Simulation summary

| crystal | space group | system | functional | remark | result |
|---|---|---|---|---|---|
| Mo₃S₅Te | Cm | - | GFN1-xTB (tight binding) | doubtful: it relaxed to a cell whose proportions differ from the given one's by over 8% | lowest zone-center optical phonon frequency (negative if imaginary) 108.5 cm-1 |
| AgCLa₂Ru | P4/mmm | - | SevenNet-0 (machine-learned potential) | - | lowest zone-center optical phonon frequency (negative if imaginary) -47.97 cm-1 |
| BeHg₂S₅Zn₂ | R3m | - | PET-MAD-S 1.6 (machine-learned potential) | - | lowest zone-center optical phonon frequency (negative if imaginary) 20.22 cm-1; κ_l,avg (300 K) 1.563 W/(m K); lattice thermal conductivity perpendicular to the c axis at room temperature 2.025 W/(m K); κ_L,c(300 K) 0.639 W/(m K); κ_l,avg (300 K, no isotope scattering) 1.591 W/(m K) |
| AuCuI₄RbTl | C2 | +0.5% axial strain in the [100] direction | PET-OMat-S (machine-learned potential) | - | lowest zone-center optical phonon frequency (negative if imaginary) 16.87 cm-1 |
| V3Fe | Pm-3n | -1.5% biaxial strain in the (001) plane | r²SCAN | - | lowest zone-center optical phonon frequency (negative if imaginary) 183.6 cm-1 |
| ordered Sn₀.₅Si₀.₅O₂ | P2/c | - | PBEsol | - | lowest zone-center optical phonon frequency (negative if imaginary) 151.9 cm-1; average ε_∞ 4.218; κ_l,avg (300 K) 18.96 W/(m K); κ_l,avg (300 K, no isotope scattering) 19.55 W/(m K); isotropically averaged refractive index n(λ → ∞) 2.054 |
| W2Se3Te | P3m1 | +1.5% biaxial strain in the (0001) plane | optB88-vdW | - | lowest zone-center optical phonon frequency (negative if imaginary) 17.75 cm-1 |
| TiSn3S8 | R-3m | - | PBEsol | - | lowest zone-center optical phonon frequency (negative if imaginary) -58.62 cm-1 |
| Mn₂Sn₂Y | I4/mmm | cell parameters taken from YMn₂Ge₂ | HSE06 | - | lowest zone-center optical phonon frequency (negative if imaginary) 72.08 cm-1 |
| AgCu | P6₃/mmc | - | PBEsol | - | lowest zone-center optical phonon frequency (negative if imaginary) 92.19 cm-1 |
| CGaOSc | R-3m | - | SevenNet-0 (machine-learned potential) | - | lowest zone-center optical phonon frequency (negative if imaginary) 80.28 cm-1 |
| S₂Se₃Te₂Zn₇ | R3m | - | PET-OMAD-S (machine-learned potential) | - | lowest zone-center optical phonon frequency (negative if imaginary) 26.40 cm-1 |